First-principles data

Crystal; Symmetry; System; experiment; Functional; Calculated energy gap [eV]
SnGeO4 (010) surface; Cmmm, No. 65; 13.3 Å thick film; -; HSE06 hybrid DFT; 2.2
TiO2(B); C2/m; (100) surface, 11.8 Å film; TiO2 (TiO2 (B), C2/m): band gap 3.0 eV (n-type); GGA-PBE; 2.9